DFT results

Task: estimate the r2SCAN+U result for V₆O₁₃ (hexavanadium tridecaoxide) (C2/m).
Answer: free-carrier plasma energy without interband screening 1.30 eV, minimum Drude plasma frequency over polarization directions 0.17 eV, energy of the lowest-lying plasmon 0.79 eV, width of the transparent region above the plasmon frequency 0.04 eV, solar absorptivity of the opaque material 74 % and luminous transmittance of a 10 nm thick film 72 %

Q: What does r2SCAN+U give for Mn2V2O7 (P21/c)?
A: The Mn 3d orbital occupancy per atom is 5.1, the occupied Mn 3d band centre relative to the VBM is -2.47 eV, the V 3d orbital occupancy per atom is 2.9, the occupied V 3d band centre relative to the VBM is -4.53 eV, the O 2p orbital occupancy per atom is 4.9 and the occupied O 2p band centre relative to the VBM is -3.67 eV.

Q: What does r2SCAN give for La2Ni3PtP4 (P-4m2)?
A: The free-carrier plasma frequency is 3.54 eV, the Fermi-surface rms average of vF is 4.45 ×10⁵ m/s, the ρλ is 18.6 ×10⁻¹⁶ Ω m², the minimum plasma energy ħω_p is 2.80 eV, the maximum plasma frequency is 3.86 eV and the product of resistivity and electron mean free path along the most favourable axis is 15.0 ×10⁻¹⁶ Ω m².

Task: estimate the r2SCAN+U+rVV10 result for AgVI₄ (C2/m).
Answer: magnetic moment per atom 0.3 μB per atom

Task: estimate the r2SCAN+U result for MnVO₄ (Imma).
Answer: bulk modulus B0 129 GPa

Task: estimate the r2SCAN+U result for K₂PuO₄ (I4/mmm).
Answer: ΔHf -2.5 eV atom⁻¹

Q: What does HSE06 give for TlLuBeS₃ (Cmcm)?
A: The calculated E_gap is 3.0 eV.

Task: estimate the r2SCAN result for Sc₄Ni₂Rh (R3̄m).
Answer: imaginary dielectric function ε2 (interband only) at 3 eV 10 and imaginary dielectric function ε2 (interband only) at 5 eV 9.5

Q: What does r2SCAN+U give for Mn₃O₂F₄ (P2₁/c)?
A: The principal component of the electric field gradient at the oxygen site is -10.5 ×10²¹ V/m², the O-site field-gradient asymmetry parameter is 0.28, the O quadrupolar coupling magnitude is 6.53 MHz and the highest O NQR frequency is 1.93 MHz.

Q: What does r2SCAN give for MgCr₂SnSe₆ (R3)?
A: The C15 is -1.0 GPa.

Task: estimate the r2SCAN result for NaNpMo₂O₈ (I4̄).
Answer: ΔHf -2.6 eV atom⁻¹

Q: What does r2SCAN+U give for BaFeBP₂O₉ (P1̄)?
A: The bulk modulus divided by modulus of rigidity is 2.04, the longitudinal sound velocity is 6.20 km s⁻¹, the vt is 3.38 km s⁻¹, the average acoustic velocity is 3.77 km s⁻¹, the Debye temperature is 486 K and the glass limit of κ_lat is 1.4 W/(m K).